DFT results

[GGA-PBEsol] Ga2PSb (P-4m2, No. 115), +1.5% biaxial strain in (001), no Poisson relaxation: strain energy per atom = 4.454 meV per atom, average in-plane normal stress (+ tensile, − compressive) = 2.055 GPa
[rev-vdW-DF2] Sr2Pd2Zn (C2/c, No. 15): density of electronic states g(E) within roughly 0.2 eV on either side of the Fermi level = 0.432 states/eV per atom
[GGA-PBE] WHf3Se5Te3 (P3m1, No. 156): density of electronic states g(E) within roughly 0.4 eV on either side of the Fermi level = 0.339 states/eV per atom
[GGA-PBEsol] RbSnBr3 (Pm-3m, No. 221) (remark: doubtful: the gap is so narrow that the bands may be inverted): average electron effective mass = 0.06 m₀
[GGA-PBEsol] B3NP2 (Imm2, No. 44), ε_biax = +1% in the (100) plane (remark: doubtful): static ε_r = 9.8
[GGA-PBEsol] WO3 (P1, No. 1) (remark: doubtful: it includes the strain energy of another functional's geometry): formation enthalpy = -2.15 eV/atom [experiment: WO3 (monoclinic, P21/c): formation enthalpy -842.7 kJ/mol, or -2.184 eV/atom (298 K)]
[r²SCAN] YGaAl2N4 (Pm, No. 6): formation enthalpy = -1.24 eV/atom
[GGA-PBE] In3AlP2Sb2 (Amm2, No. 38) (remark: without LO-TO splitting): maximum zone-center phonon frequency (no LO-TO splitting) = 338 cm⁻¹
[rev-vdW-DF2] Pd2Se3S (P21, No. 4), ε = +1% along [010], all other strain components zero: strain energy per atom = 1.093 meV per atom, uniaxial stress σ (positive in tension) = 1.741 GPa
[LDA] Al3PAs2 (I-4m2, No. 119): formation enthalpy = -0.51 eV/atom
[GGA-PBEsol] Ga2PAs (P3m1, No. 156), ε_biax = +3% in the (0001) plane: volume per atom = 22.3 Å3/atom
[WC] ScLiSTe (Pmm2, No. 25): computed E_g = 0.00 eV
[SCAN] AgCo (P-6m2, No. 187), in the RhCo lattice: density of electronic states g(E) within roughly 0.2 eV on either side of the Fermi level = 0.528 states/eV per atom, mean Fermi velocity ⟨v_F⟩ = 5.412 10⁵ m/s, degree of spin polarisation around E_F = -52.05 %, maximum local spin moment = 1.836 Bohr magnetons
[PBE+U] MgNi2Ti2O8 (Cmce): volume per atom = 11.2 Å3/atom
[GGA-PBEsol] Pt5InP (P4/mmm, No. 123): volume per atom = 15.6 Å3/atom
[r²SCAN] MgSO4 (Cmcm), -1% biaxial strain in the (001) plane: computed E_g = 6.74 eV
[r²SCAN] CsMnH3 (Pm-3m, No. 221): volume per atom = 14.8 Å3/atom
[SevenNet-l3i5+D3(BJ) (machine-learned potential)] Pb2HfZrO6 (R3m, No. 160), ε_biax = +1.2% in the (11-20) plane: strain energy per atom = 2.812 meV per atom, average in-plane normal stress (+ tensile, − compressive) = 2.500 GPa
[WC] NbSe2, atomically thin sheet: work function φ = 4.94 eV
[AM05] HfVO4 (Cmmm, No. 65), +3% biaxial strain in (001), no Poisson relaxation: magnetic moment = 0.17 Bohr magnetons per atom
[PBE+U] Rb2Ni3SnF12 (R-3m, No. 166): lattice parameter a = 7.352 Å, c-axis length = 19.02 Å
[r²SCAN] ThCr2Si2-type BaRh2As2 (I4/mmm, No. 139), under uniaxial strain of +2% in the [100] direction: density of electronic states g(E) within roughly 0.2 eV on either side of the Fermi level = 0.709 states/eV per atom, strain energy per atom = 3.134 meV per atom, uniaxial stress σ (positive in tension) = 2.241 GPa
[LDA] ScGaAlN3 (I4mm, No. 107): hole conductivity effective mass (directional harmonic mean) = 0.311 m₀
[HSE06@PBE] InGaSSe (P3m1, No. 156), ε_biax = -3% in the (0001) plane: computed E_g (direct) = 2.016 eV